Y2ReFe3 [P63/mmc] was studied in DFT-r2SCAN, where its magnetic moment equals 0.00 μB per atom.